Computed values

[PET-OMat-S (machine-learned potential)] WMoGe (space group P3m1, no. 156): softest optical mode frequency at q = 0 (negative if unstable) = 31.26 cm⁻¹